Simulation summary

monoclinic LiYO2(010) surface (thickness t = 9.1 Å) was studied in DFT-PBE, where its ionization energy equals 4.60 eV. Within DFT-PBEsol, Li3As(111) surface [No. 221] (thickness t = 4.5 Å) is found to have an ionization energy of 4.15 eV. A nanosheet of HfZrSe3Te [No. 6] (1-layer) was studied in r2SCAN+rVV10, where its ionization energy equals 5.12 eV. Within BLYP, HfGeO4(100) surface [No. 65] (thickness t = 9.9 Å) is found to have an ionization energy of 7.54 eV. Experiment gives SiO2 (amorphous) an ionisation energy of 9.4 eV. Within DFT-PBEsol, a (110)-oriented surface of stishovite (SiO2) [No. 136] (thickness t = 14.8 Å) is found to have an ionization energy of 7.91 eV. Within HSE06@PBE, YAl2N3(110) surface [No. 36] (thickness t = 10.0 Å) is found to have an ionization energy of 4.56 eV. Neutral V_Se (site 2 of 6) in a sheet of Bi3SbSe6 (supercell of 20 atoms) was studied in PBE+D3(BJ) (remark: doubtful), where its ionization energy equals 5.08 eV. ScGaAlN3(11-20) surface [No. 156] (thickness t = 8.1 Å) was studied in DFT-PBE, where its ionization energy equals 4.53 eV. Experimentally, HgSe (F-43m) has an ionisation energy of 5.8 eV (photoelectric threshold). Within DFT-HSE06, a (110)-oriented surface of tiemannite (HgSe) (thickness t = 15.5 Å) is found to have an ionization energy of 5.79 eV. In experiments on Bi2O2Se (I4/mmm), the ionisation energy is 5.1 eV (n-type, valence band level). The (101) surface of Bi2O2Se [I4/mmm] (3.7 Å film) was studied in r2SCAN+D4, where its ionization energy equals 5.26 eV. Within DFT (LDA), a nanosheet of ScSbSe2Te [No. 160] (1-layer) (remark: doubtful) is found to have an ionization energy of 5.78 eV. Within DFT-PBE, a nanosheet of ordered SiAs0.5P0.5 (remark: doubtful) is found to have an ionization energy of 5.73 eV. Within HSE06@PBE, rocksalt NaBr(110) surface (thickness t = 8.4 Å) is found to have an ionization energy of 6.90 eV. Within LAK, Ga2AlAs3(100) surface [No. 119] (thickness t = 6.1 Å) is found to have an ionization energy of 5.42 eV. Ag3Br2I(110) surface [No. 139] (thickness t = 11.6 Å) was studied in PBE+D3, where its ionization energy equals 5.22 eV. Within DFT-r2SCAN, ScTlS2(11-20) surface [No. 194] (thickness t = 5.6 Å) is found to have an ionization energy of 4.66 eV.